Simulation summary

amorphous HfO2 with 6.7×10¹⁴ OH/cm², reaction C2H3O2* + H2O → AcOH + OH* at a full inhibitor layer of acetic acid (bound by AcOH + OH* → C2H3O2* + H2O; 6.7 per nm²), 1.19 nm² cell, gas at 10 Pa / transition-state theory on ωB97M-V//r2SCAN+rVV10 (remark: r2SCAN+rVV10 missed its lab check on layers' densities and losses; a lower path may exist; an unconfirmed saddle; one patch of a glass that a learned potential made; the loss may only thin the layer; the top comes before the co-reactant splits; with estimated vibrations) / log10 of the net turnover frequency in s⁻¹ at 150 °C, neglecting competing reactions: -6.7 / log10 of the net turnover frequency in s⁻¹ at 250 °C, neglecting competing reactions: -4.3 / log10 of the net turnover frequency in s⁻¹ at 350 °C, neglecting competing reactions: -2.7 / log10 of the net turnover frequency in s⁻¹ at 450 °C, neglecting competing reactions: -1.7
bare Ru(0001) surface, reaction [C6H17N2Si]* + Ru(acac)3 → acac* + [C6H17N2Si]Ru(acac)2* (Ru(acac)3 = tris(acetylacetonato)ruthenium) at a full inhibitor layer of bis(dimethylamino)dimethylsilane (bound by SiMe2(NMe2)2 → SiC6H17N2* + ½ H2; 1.9 per nm²), 1.57 nm² cell, gas at 10 Pa / transition-state theory on r2SCAN+rVV10 (remark: not checked against measurements; from a constrained structure, not a true saddle; the final products' energy is unknown; with estimated vibrations) / log10 of the net turnover frequency in s⁻¹ at 150 °C, neglecting competing reactions: -31.2 / log10 of the net turnover frequency in s⁻¹ at 250 °C, neglecting competing reactions: -26.6 / log10 of the net turnover frequency in s⁻¹ at 350 °C, neglecting competing reactions: -23.5
amorphous Al2O3 with 7.2×10¹⁴ OH/cm², reaction Mo(CO)6 → Mo(CO)5* + CO at a full inhibitor layer of trimethoxy(phenyl)silane (bound by SiPh(OMe)3 + H* → SiC8H11O2* + CH4O; 1.8 per nm²), less one molecule per cell,, 1.11 nm² cell, gas at 10 Pa / transition-state theory on optB88-vdW//r2SCAN+rVV10 (remark: not checked against measurements; one patch of a glass that a learned potential made; the slab has a lower form; with estimated vibrations) / log10 of the net turnover frequency in s⁻¹ at 150 °C, neglecting competing reactions: -3.3 / log10 of the net turnover frequency in s⁻¹ at 250 °C, neglecting competing reactions: -2.8 / log10 of the net turnover frequency in s⁻¹ at 350 °C, neglecting competing reactions: -2.4
clean (100)-oriented TiN surface, reaction [I]* + Ru(EtCp)2 → EtCp* + [I]Ru(EtCp)* (Ru(EtCp)2 = bis(ethylcyclopentadienyl)ruthenium) at a full inhibitor layer of iodoethane (bound by EtI → C2H5* + I*; 1.7 per nm²), less one molecule per cell,, 1.78 nm² cell, gas at 10 Pa / transition-state theory on rev-vdW-DF2//r2SCAN+rVV10 (remark: not checked against measurements; the product can fall back, so it assumes a further step that takes 1 s; with estimated vibrations) / log10 of the net turnover frequency in s⁻¹ at 150 °C, neglecting competing reactions: -12.8 / log10 of the net turnover frequency in s⁻¹ at 250 °C, neglecting competing reactions: -12.5 / log10 of the net turnover frequency in s⁻¹ at 350 °C, neglecting competing reactions: -12.7
bare W(110) surface, reaction [C4H9S]* + MoO2(acac)2 → acac* + [C4H9S]MoO2(acac) (MoO2(acac)2 = bis(acetylacetonato)dioxomolybdenum) at a full inhibitor layer of butanethiol (bound by BuSH → C4H9S* + ½ H2; 6.1 per nm²), 1.48 nm² cell, gas at 10 Pa / transition-state theory on optB88-vdW//r2SCAN+rVV10 (remark: not checked against measurements; from a constrained structure, not a true saddle; its electronic state is in doubt; the final products' energy is unknown; with estimated vibrations) / log10 of the net turnover frequency in s⁻¹ at 150 °C, neglecting competing reactions: -96.3 / log10 of the net turnover frequency in s⁻¹ at 250 °C, neglecting competing reactions: -79.1 / log10 of the net turnover frequency in s⁻¹ at 350 °C, neglecting competing reactions: -67.3
bare Cu(111) surface, reaction [C4H9S]* + RuCpEt(CO)2 → Et* + [C4H9S]Ru(C5H5)(CO)2 (RuCpEt(CO)2 = dicarbonyl(cyclopentadienyl)(ethyl)ruthenium) at a full inhibitor layer of butanethiol (bound by BuSH → C4H9S* + ½ H2; 6.1 per nm²), less one molecule per cell,, 1.48 nm² cell, gas at 10 Pa / transition-state theory on rev-vdW-DF2//r2SCAN+rVV10 (remark: not checked against measurements; from a constrained structure, not a true saddle; the final products' energy is unknown; with estimated vibrations) / log10 of the net turnover frequency in s⁻¹ at 150 °C, neglecting competing reactions: -50.4 / log10 of the net turnover frequency in s⁻¹ at 250 °C, neglecting competing reactions: -41.1 / log10 of the net turnover frequency in s⁻¹ at 350 °C, neglecting competing reactions: -34.8
amorphous SiO2 with 4.1×10¹⁴ OH/cm², reaction O-H* + Mn(iPr-amd)2 → O-Mn(iPr-amd)* + HiPr-amd (Mn(iPr-amd)2 = bis(N,N'-diisopropylacetamidinato)manganese), 1.45 nm² cell, gas at 10 Pa / transition-state theory on optB88-vdW//r2SCAN+rVV10 (remark: r2SCAN+rVV10 missed its lab check on sticking probabilities; an upper limit; no saddle was found; one patch of a glass that a learned potential made; the slab has a lower form) / log10 of the net turnover frequency in s⁻¹ at 150 °C, neglecting competing reactions: 4.1 / log10 of the net turnover frequency in s⁻¹ at 250 °C, neglecting competing reactions: 4.1 / log10 of the net turnover frequency in s⁻¹ at 350 °C, neglecting competing reactions: 4.1 / log10 of the net turnover frequency in s⁻¹ at 450 °C, neglecting competing reactions: 4.0
bare Mo(110) surface, reaction MoO2Cl2 → MoO2Cl* + Cl* at a full inhibitor layer of iodoethane (bound by EtI → C2H5* + I*; 2.6 per nm²), less one molecule per cell,, 1.54 nm² cell, gas at 10 Pa / transition-state theory on optB88-vdW//r2SCAN+rVV10 (remark: not checked against measurements; an upper limit; its electronic state is in doubt; the inhibitors move aside, over an unknown barrier; with estimated vibrations) / log10 of the net turnover frequency in s⁻¹ at 250 °C, neglecting competing reactions: 4.2 / log10 of the net turnover frequency in s⁻¹ at 400 °C, neglecting competing reactions: 4.2 / log10 of the net turnover frequency in s⁻¹ at 550 °C, neglecting competing reactions: 4.1
NH2/H-terminated Si(100)-(2×1) (one of each per dimer, all NH2 on the same side of the dimer row), reaction [C4H9S]* + Ru(tmm)(CO)3 → [C4H9S]Ru(tmm)(CO)2* + CO (Ru(tmm)(CO)3 = tricarbonyl(trimethylenemethane)ruthenium) at a full inhibitor layer of butanethiol (bound by BuSH + NH2* → C4H9S* + NH3; 3.4 per nm²), less one molecule per cell,, 1.18 nm² cell, gas at 10 Pa / transition-state theory on HSE06-D3(BJ)//r2SCAN+rVV10 (remark: not checked against measurements; an unconfirmed saddle; the separated products may be too high; with estimated vibrations) / log10 of the net turnover frequency in s⁻¹ at 150 °C, neglecting competing reactions: -16.3 / log10 of the net turnover frequency in s⁻¹ at 250 °C, neglecting competing reactions: -13.2 / log10 of the net turnover frequency in s⁻¹ at 350 °C, neglecting competing reactions: -11.1
wurtzite-structure (B4) CoO(0001) with 5.7 bridging OH per nm², standing in for the native oxide of cobalt, reaction O-[C6H11]* + HfCl4 → O-HfCl3* + [C6H11]Cl* at a full inhibitor layer of 3-hexyne (bound by hexyne + H* → C6H11*; 2.8 per nm²), less one molecule per cell,, 1.40 nm² cell, gas at 10 Pa / transition-state theory on rev-vdW-DF2//r2SCAN+rVV10 (remark: not checked against measurements; an unconfirmed saddle; other bonds change too; the product can fall back, so it assumes a further step that takes 1 s; this method nearly closes the oxide's gap; with estimated vibrations) / log10 of the net turnover frequency in s⁻¹ at 150 °C, neglecting competing reactions: -19.3 / log10 of the net turnover frequency in s⁻¹ at 250 °C, neglecting competing reactions: -13.5 / log10 of the net turnover frequency in s⁻¹ at 350 °C, neglecting competing reactions: -10.9
amorphous Si3N4 with 4.3 NH2 and 4.3 NH per nm², reaction N-H* + SiCl4 → N-SiCl3* + HCl, 1.16 nm² cell, gas at 10 Pa / transition-state theory on ωB97M-V//r2SCAN+rVV10 (remark: r2SCAN+rVV10 missed its lab check on sticking probabilities; a lower path may exist; an adduct forms first, over the path's highest saddle; includes a surface proton's move; its edge-sharing tetrahedra may be unusually reactive; one patch of a glass that a learned potential made; the adsorbed by-product has given its proton to another atom; the slab has a lower form) / log10 of the net turnover frequency in s⁻¹ at 150 °C, neglecting competing reactions: 2.6 / log10 of the net turnover frequency in s⁻¹ at 250 °C, neglecting competing reactions: 2.1 / log10 of the net turnover frequency in s⁻¹ at 350 °C, neglecting competing reactions: 1.8 / log10 of the net turnover frequency in s⁻¹ at 450 °C, neglecting competing reactions: 1.5